Calculated properties

crystal & symmetry & method & result \\
\hline
C4H16Cl6N2Ti & Pnnm & r2SCAN+rVV10 & DOS effective mass m_d* of the conduction band 15 mₑ; conduction band effective density of states N_c at 300 K 1.5e+21 per cm³; energy distance from the lowest conduction band to the next 0.00 eV; effective mass of a hole (m*_h) 3.5 mₑ; density-of-states mass m_d* for holes 6.4 mₑ; effective density of states in the valence band at 300 K 4.1e+20 per cm³ \\
Cu3Au3Ga & P63/m & DFT-r2SCAN & Ga 4p orbital occupancy per atom 2.8; DOS-weighted average of E − E_F over occupied Ga 4p states -4.09 eV \\